{"formula": "InAl4SbAs4", "sg": "R3m", "case": "ε_biax = +0.5% in the (11-20) plane", "xc": "PET-OMAD-S (machine-learned potential)", "lowest optical-branch frequency at the BZ center (negative for an imaginary mode) [cm^-1]": 36.04}
{"formula": "TiAg2Zn", "sg": "I4/mmm", "xc": "DFT (r2SCAN)", "in-plane ρ0 × λ (⊥ c) [10⁻¹⁶ Ω m²]": 15.14, "ρλ product along [001] [10⁻¹⁶ Ω m²]": 14.93}